Computed values

At the GGA-PBEsol level, TiRuSi<sub>2</sub> (Pmn2<sub>1</sub>) shows a cell volume per atom of 13.6 Å3/atom.
At the PBE+D3(BJ) level, CsRbAgInCl<sub>6</sub> (F-43m) shows a cell volume per atom of 28.5 Å3/atom.
At the GGA-PBE level, MgZrIr6Si4 (P6/mmm) shows a cell volume per atom of 16.0 Å3/atom.
According to PET-OMat-S (machine-learned potential), GaAl<sub>2</sub> (I4/mmm) (uniaxial [100] strain of +1.6%) has a cell volume per atom of 17.1 Å3/atom.